Calculated properties

1. A15 Mo3Ge, Mo-site As (As_Mo), sublattice concentration 1/24: DFT-PBEsol cell length a 4.913 Å, average of the 14 shortest interatomic distances from the doping site 2.877 Å, relative change in volume per atom 0.552 %
2. orthorhombic KTlSe3 (potassium thallium selenide) in Cmc21, #36, (110) face, d_slab = 6.0 Å: DFT-r2SCAN calculated energy band gap 1.75 eV
3. orthorhombic BaAg2SiSe2Te2 in Fmm2, #42: DFT-r2SCAN hole eff. mass (directional harmonic avg.) 0.414 m0
4. monoclinic Sr2UCu2S5 (strontium uranium copper sulfide) in C2/m, #12, (010) face, d_slab = 3.9 Å: HSEsol largest local magnetic moment (spin contribution) 1.817 μ_B